First-principles data

1. ZrTiRu4Sn2 in P4/mmm: HSE06 calculated Eg (direct) 0.58 eV
2. tetragonal CuAlGeSiAs4 in I-4: r2SCAN calculated Eg (direct) 0.74 eV
3. orthorhombic RbLuF4 in Pmma: HSE06 calculated Eg (direct) 8.09 eV
4. Ca3Lu2Ta2Mo3O20 in P2/c: HSE06 calculated Eg (direct) 4.84 eV, calculated density 6.33 g cm⁻³, energy above the lowest-energy combination of other phases 17 meV atom⁻¹
5. triclinic La4O4(SeO3)Se in P-1: HSE06 calculated Eg (direct) 3.87 eV
6. Os4Al4Ge3 in P-4c2: HSE06 calculated Eg (direct) 1.51 eV
7. monoclinic SrPbLa2Ga2O8 in P2_1: HSE06 calculated Eg (direct) 4.91 eV, calculated SOC-corrected band gap 4.59 eV
8. tetragonal PbVO3: r2SCANh calculated Eg (direct) 2.67 eV, calculated density 7.47 g cm⁻³, energy above the lowest-energy combination of other phases 3 meV atom⁻¹